crystal & symmetry & method & result & experimental value \\
\hline
4H-Ge & P63/mmc, no. 194 & PBEsol0 & computed Eg (direct) 1.063 eV & - \\
tetragonal CaTiO3 & I4/mcm & MS2 & computed Eg (direct) 2.712 eV & CaTiO3 (orthorhombic perovskite, Pnma): smallest direct gap 3.5 eV (Gamma-Gamma, approximate) \\
CO2 & P42/mnm, no. 136 & HSE06+D3 & computed Eg (direct) 8.740 eV; hole effective mass (harmonic mean over directions) 3.393 m_0; arithmetic mean of the Voigt and Reuss shear moduli 2.70 GPa; Young's modulus E in the Hill approximation 7.05 GPa; stiffness matrix element C11 6.14 GPa; stiffness matrix element C12 5.60 GPa & CO2 (solid, Pa-3): Young's modulus 13.12 GPa (80 K) \\
Sr2AgCuS2F2 & P-4m2, no. 115 & PBEsol & computed Eg (direct) 1.246 eV & - \\